Simulation summary

Task: estimate the r2SCAN meta-GGA result for monoclinic InPbAgS3 in Cm.
Answer: calculated density 5.359 g/cm³, average nearest-neighbour interatomic distance 2.534 Å, length of lattice vector a 13.06 Å, cell length b 4.075 Å, lattice constant c 6.550 Å and angle β between the conventional lattice vectors a and c 110.8 °

Q: What does PET-MAD-S 1.6 (machine-learned potential) give for CoIrGe2 in Pmn21 (+1% uniaxial strain along [010])?
A: The E_strained − E_unstrained is 1.143 meV atom⁻¹ and the tension-positive uniaxial stress is 2.394 GPa.

Q: What does vdW-DF3-opt2 give for Y2ZnAl3 in P63/mmc?
A: The heat of formation is -0.50 eV atom⁻¹.

Q: What does HSE06 hybrid DFT give for tetragonal BaSe2 (barium diselenide) in I4/mcm (with the lattice vectors of CaSe2) (remark: doubtful: two programs disagree under PBEsol)?
A: The theoretical band gap is 1.72 eV.

Q: What does r2SCAN meta-GGA give for monoclinic InSc2Y3N6 in C2/m ([010] axis strained uniaxially by +2.4%)?
A: The lowest optical phonon frequency at Γ (imaginary shown as negative) is -119.5 cm⁻¹.

Q: What does DFT-LDA give for orthorhombic B3As2Sb in Imm2?
A: The atomic volume is 14.7 A^3/atom.

Q: What does PET-OMAD-S (machine-learned potential) give for trigonal W2GaAlLu2O12 in P-3?
A: The isotropic shear modulus μ (Hill approximation) is 61.48 GPa, the Young's modulus E in the Hill approximation is 149.7 GPa, the C11 is 187.7 GPa, the C12 is 58.23 GPa, the C13 is 37.87 GPa and the C33 is 158.3 GPa.

Task: estimate the PET-OMAD-S (machine-learned potential) result for orthorhombic CuRuIrTi in Pmmm.
Answer: heat of formation -0.39 eV atom⁻¹

Task: estimate the r2SCAN meta-GGA result for tetragonal GaK4I5 in I4.
Answer: electron band mass 0.54 m_0

Task: estimate the HSE06 hybrid DFT result for orthorhombic PtHf in Cmcm (with the lattice vectors of TiPt).
Answer: theoretical band gap 0.00 eV

Q: What does DFT (PBEsol) give for tetragonal InRu3SiGe in I4/mmm?
A: The bulk elastic modulus is 219 GPa.

Task: estimate the DFT (PBEsol) result for Mg2SnPbS2Se2 in Cm (-1% uniaxial strain along [001]).
Answer: lowest optical phonon frequency at Γ (imaginary shown as negative) 54.92 cm⁻¹